In5PAs4 (space group I4/mmm) by DFT (LDA) → average DOS within approximately ±0.2 eV of the Fermi level 0.552 states/eV per atom
Rh2AgSn4 (space group R-3m) by hybrid DFT (HSE06) → average DOS within approximately ±0.2 eV of the Fermi level 0.339 states/eV per atom
YZr4N4 (space group I4/m), (001) slab, 9.1 Å film by DFT (LDA) → average DOS within approximately ±0.2 eV of the Fermi level 0.513 states/eV per atom
Ir2CoAl, (11-20) slab, about 8 Å thick, with Cu for the outermost Al by DFT-PBEsol → average DOS within approximately ±0.2 eV of the Fermi level 1.152 states/eV per atom, spin polarization near the Fermi level -20.96 %, largest single-site spin moment (m_max) 1.555 μ_B
CoPt3 (space group I4/mmm), (100) slab, 3.8 Å film by WC → average DOS within approximately ±0.2 eV of the Fermi level 1.736 states/eV per atom, spin polarization near the Fermi level -56.74 %, largest single-site spin moment (m_max) 2.183 μ_B
RhPt4 (space group R-3m), (0001) surface, 11.2 Å film by hybrid DFT (HSE06) → average DOS within approximately ±0.2 eV of the Fermi level 0.964 states/eV per atom
Zr2TiSi2 (space group P4/mbm), (100) slab, 13.6 Å film by HISS → average DOS within approximately ±0.2 eV of the Fermi level 0.587 states/eV per atom
IrNiCuAl, (110) slab, about 8 Å thick by DFT-PBEsol → average DOS within approximately ±0.2 eV of the Fermi level 0.722 states/eV per atom